First-principles data

zinc blende AlN co-doped with 4.17% Be and 4.17% Hf on the cation sites, zero external stress, random alloy modelled by one Al44Be2Hf2N48 SQS / r²SCAN+rVV10 / mean Bader charge of Al: 2.49 e / mean Bader charge of Hf: 2.30 e / mean Bader charge of Be: 1.73 e / mean Bader charge of N: -2.45 e